Crystal & Space group & Functional & Result \\
\hline
HfZr2Co2 & P4/mbm & r²SCAN & V_zz at the Hf nucleus 22.1 ×10²¹ V/m²; electric field gradient asymmetry η at the hafnium nucleus 0.00; magnitude of the Hf quadrupole coupling constant 1804 MHz; highest nuclear quadrupole resonance frequency of hafnium 387 MHz; V_zz at the Zr nucleus -4.64 ×10²¹ V/m²; electric field gradient asymmetry η at the zirconium nucleus 0.89 \\
SrPtSn2 & P21/m & r²SCAN & enthalpy of formation -0.8 eV per atom \\
Cu5Te6 & #12 & r²SCAN & avg. Bader vol. (Cu) 13.4 Å3; avg. Bader vol. (Te) 29.6 Å3 \\
AuRuNb2 & #123 & r²SCAN & reflectance (λ = 450 nm) 57 %; reflectance (λ = 550 nm) 62 %; reflectance (λ = 633 nm) 63 %; reflectance (λ = 650 nm) 63 % \\